Calculated properties

gaseous ScCl3(NMe3), name: trichloro(trimethylamine)scandium by r²SCAN-D4//ωB97X-D3(BJ) (remark: not checked against measurements) → IP_vert 10.01 eV, adiabatic IE to a weakly bound cationic complex of fragments 8.90 eV, adiabatic electron affinity (AEA) 0.39 eV, anion vertical detachment energy 1.04 eV
gaseous CoI(CO)3, name: tricarbonyliodocobalt by CCSD(T)//ωB97X-D3(BJ) (remark: not checked against measurements; a ground state's spin is unsure) → IP_vert 8.39 eV, ionization energy (adiabatic) 8.35 eV
gaseous Ti(NHMe)(NMe2)3, name: tris(dimethylamido)(methylamido)titanium by B2GP-PLYP-D3(BJ)//ωB97X-D3(BJ) (remark: not checked against measurements) → IP_vert 7.44 eV, ionization energy (adiabatic) 6.73 eV, adiabatic electron affinity (AEA) 0.08 eV, anion vertical detachment energy 0.56 eV
gaseous SbCl2(NEt2), name: dichloro(diethylamido)antimony by r²SCAN-D4//ωB97X-D3(BJ) (remark: not checked against measurements) → IP_vert 8.24 eV, adiabatic electron affinity (AEA) 1.54 eV, anion vertical detachment energy 2.86 eV